Simulation summary

(211)-oriented tetragonal CaCo2O4 surface (space group I4_1/a) | r2SCAN+U | E_ads (CO, metal/metalloid ion site) -1.01 eV
monoclinic F16GeMn24O32Si7 (space group Cm) | r2SCAN+U | shear modulus 42 GPa | Young's modulus 113 GPa